Computed values

Within Boltzmann equation in r2SCAN, HfTiInN (space group P3̄m1, no. 164) (remark: without scattering by electrons; metallic, and in good metals electrons carry most of the heat; the lattice part leaves out scattering by electrons, so may be too high) is found to have a r²SCAN Wiedemann-Franz electronic thermal conductivity κ_el at 300 K of 21.00 W m-1 K-1, a κ_L,max/κ_L,min (r2SCAN, 300 K) of 4.12, a lowest directional κ_L at 300 K (r2SCAN) of 4.57 W m-1 K-1 and an average lattice thermal conductivity at 300 K from the Boltzmann transport equation with r2SCAN of 14.06 W m-1 K-1.
Sn₅Te₆ (space group R3̄m, no. 166) was studied in r²SCAN (remark: metallic, and in good metals electrons carry most of the heat), where its Wiedemann–Franz estimate of κ_e at T = 300 K equals 6.70 W m-1 K-1, its average sound velocity v_m equals 1.41 km s⁻¹, its maximum sound velocity over all directions equals 3.01 km s⁻¹, its minimum sound velocity over all directions equals 1.01 km s⁻¹, its polycrystalline acoustic impedance equals 16.4 MRayl and its minimum lattice thermal conductivity at 300 K (Cahill model) equals 0.28 W m-1 K-1.
Within r2SCAN+rVV10, Cu₃BS₄ (space group I4̄2m, no. 121) (remark: without scattering by electrons; metallic, and in good metals electrons carry most of the heat; the lattice part leaves out scattering by electrons, so may be too high) is found to have a r²SCAN Wiedemann-Franz electronic thermal conductivity κ_el at 300 K of 23.00 W m-1 K-1, a κ_L along a at 300 K (BTE, r2SCAN) of 11.44 W m-1 K-1, a b-axis lattice thermal conductivity at 300 K from the Boltzmann transport equation with r2SCAN of 11.44 W m-1 K-1, a c-axis lattice thermal conductivity at 300 K from the Boltzmann transport equation with r2SCAN of 11.31 W m-1 K-1, an average lattice thermal conductivity κ_L at 300 K without isotope scattering (Boltzmann transport equation, r2SCAN) of 11.58 W m-1 K-1 and a lattice thermal conductivity along the most conductive direction at 300 K (BTE, r2SCAN) of 11.44 W m-1 K-1.
Within Boltzmann equation in r2SCAN+rVV10, BiIn3Te2 (space group I4/mmm) (remark: without scattering by electrons; metallic, and in good metals electrons carry most of the heat; the lattice part leaves out scattering by electrons, so may be too high) is found to have a r²SCAN Wiedemann-Franz electronic thermal conductivity κ_el at 300 K of 30.00 W m-1 K-1, a κ_L,max/κ_L,min at 300 K (r2SCAN, BTE) of 2.57, a r2SCAN BTE phonon thermal conductivity κ_ph in the direction of poorest heat conduction at 300 K of 1.10 W m-1 K-1, an average lattice thermal conductivity at 300 K from the Boltzmann transport equation with r2SCAN of 2.24 W m-1 K-1 and a direction-averaged lattice thermal conductivity κ_L for 20 nm grains at 300 K from dispersion-corrected r2SCAN of 1.44 W m-1 K-1.